Computed values

1. Se₄Sn₃Te₂ (space group No. 156), at a pressure of 2 GPa: DFT-LDA (remark: doubtful: it relaxed to a cell whose proportions differ from the given one's by over 8%) theoretical VBM–CBM gap 0.00 eV
2. AgAlZn (space group No. 187), using the MgAgZn cell parameters: LAK electronic density of states near the Fermi level (within about 0.2 eV) 0.306 states/eV per atom, mean magnitude of the group velocity on the Fermi surface 9.633 10⁵ m/s
3. Ti2SbP (space group P63/mmc): SCAN+rVV10 formation energy from the elements -1.02 eV per atom
4. AlB₄N₅ (space group No. 119), -1% uniaxial deformation along [110]: LAK theoretical VBM–CBM gap 4.21 eV